Simulation summary

* amorphous InGaZnO_x (In/Ga/Zn molar ratio 4/2/3), Ga atom (with a share of the trapped electrons; neighbours O at 1.90, 1.94 and 1.99 Å; nearest metal Zn at 2.68 Å; 1.66 Å from the defect) at an O vacancy holding one H (charge -1; as H on metal; the missing O was bonded to 1 In, 1 Ga and 2 Zn; nearest metals Zn at 1.6 Å, Ga at 1.7 Å, Zn at 2.0 Å, In at 2.6 Å and Zn at 3.2 Å): r2SCAN meta-GGA (remark: a learned potential made the glass; it may ionize in a larger cell; metals trap two of the electrons, and in HSE06 such forms are almost never as stable as charge +1) s-electron gain inside the atomic sphere vs. the same atom with no defect 0.15
* amorphous InGaZnO_x (In/Ga/Zn molar ratio 2/1/3), Zn atom (with a share of the trapped electrons; neighbours O at 1.96, 1.96 and 1.97 Å; H at 1.61 Å; nearest metal Zn at 2.83 Å; 1.61 Å from the defect) at an O vacancy holding one H (charge -1; as H on metal; the missing O was bonded to 2 In and 2 Zn; nearest metals Zn at 1.5 Å, In at 1.7 Å, Zn at 2.1 Å, In at 2.5 Å and In at 3.5 Å): r2SCAN meta-GGA (remark: a learned potential made the glass; it may ionize in a larger cell; metals trap two of the electrons, and in HSE06 such forms are almost never as stable as charge +1) s-electron gain inside the atomic sphere vs. the same atom with no defect 0.05
* amorphous InGaZnO_x (In/Ga/Zn molar ratio 3/2/1), Ga atom (with a share of the trapped electrons; neighbours O at 1.90, 1.92 and 2.12 Å; nearest metal Zn at 2.34 Å; 1.74 Å from the defect) at an O vacancy (charge 0; the missing O was bonded to 1 In, 1 Ga and 2 Zn; nearest metals Ga at 1.7 Å, Zn at 2.0 Å, In at 2.4 Å, Zn at 2.5 Å and Ga at 3.2 Å): r2SCAN meta-GGA (remark: a learned potential made the glass) s-electron gain inside the atomic sphere vs. the same atom with no defect 0.13
* amorphous InGaZnO_x (In/Ga/Zn molar ratio 1/4/1), In atom (with a share of the trapped electrons; neighbours O at 2.10, 2.14, 2.21 and 2.57 Å; nearest metal Ga at 2.67 Å; 1.56 Å from the defect) at an O vacancy with one H 2.0 Å away (charge -1; as H on metal; the missing O was bonded to 1 In and 2 Ga; the metals nearest to the vacant site are Ga at 1.5 Å, In at 1.6 Å, Ga at 2.3 Å, Ga at 3.3 Å and Zn at 3.6 Å): r2SCAN meta-GGA (remark: a learned potential made the glass; metals trap two of the electrons, and in HSE06 such forms are almost never as stable as charge +1) s-electron gain inside the atomic sphere vs. the same atom with no defect 0.13